formula	space group	functional	formation energy per atom [eV per atom]
TiAu2	I4/mmm, #139	HSE06 hybrid DFT	-0.5